crystal & space group & case & functional & remark & result \\
\hline
ferroelectric lithium tantalate & - & substitutional Ca on the Ta site & r2SCAN meta-GGA & this charge state isn't settled & QTAIM charge of the Ca atom with the defect in the +3 charge state 1.62 e \\
ZnInGaO$_{4}$ (indium gallium zinc oxide) & R3m & substitutional Ca on the In site & r2SCAN meta-GGA & - & QTAIM charge of the Ca atom with the defect in the +1 charge state 1.59 e \\
InAl3P4 & P-43m & Ca on In's site, an ordered alloy & r2SCAN meta-GGA & - & QTAIM charge of the Ca atom with the defect in the -1 charge state 1.42 e \\
CaF$_{2}$(111) facet & - & top Ca atom (originally bonded to 7 F) carrying 1 OCH3 (the surface has 1 F fewer), periodic surface cell, 1.52 nm² in area & r2SCAN+rVV10 & - & Ca Bader charge 1.69 e; total Bader charge on the ligands -0.81 e; distance the Ca atom is displaced outwards 0.00 Å; shortest calcium–surface bond length 2.34 Å; number of remaining Ca–surface bonds 6 \\
wurtzite InN & P63mc & Ca on In's site & r2SCAN meta-GGA & - & QTAIM charge of the Ca atom with the defect in the -1 charge state 1.47 e \\